HSE06 on r2SCAN+rVV10 geometries gives Hf$_{0.5}$Zr$_{0.5}$O$_2$:Sr (Pca2₁, 6.25% cation-site substitution, 3.12% of O sites vacant for charge balance) ((001) thin film, in-plane biaxial strain +2%, one Hf$_{15}$Zr$_{15}$Sr$_2$O$_{62}$ quasirandom supercell, homogeneous ferroelectric switching along the Pbcm path in which O²⁻ penetrates the cation planes) a calculated band gap (at the transition state) of 4.90 eV. HSE06 predicts that wurtzite Zn0.67Mg0.33O with Be on 4.17% of the cation sites (stress-free, one quasi-random Zn30Mg16Be2O48 cell) (remark: this method missed its lab check) has a calculated band gap (counting any defect levels) of 3.40 eV.